Calculated properties

Compound; Case; Theory; TS bond length of the new Ge-Te bond [Å]; TS bond length of the new Si-O bond [Å]; TS bond length of the scissile Te-Si bond [Å]; TS bond length of the scissile Ge-O bond [Å]
(101)-oriented alpha-cristobalite SiO2 with a silanol number of 4.9 OH/nm2 (all single silanols); "reaction O-Ge(OMe)3* + Te(SiMe3)2 → O-Ge(OMe)2(Te(SiMe3))* + SiMe3(OMe) (ligand swap with a co-reactant; following O-H* + Ge(OMe)4 → O-Ge(OMe)3* + MeOH; the grafted Ge is bonded to one O of the surface), 1.63 nm² cell"; r2SCAN+rVV10; 2.66; 2.04; 2.74; 1.96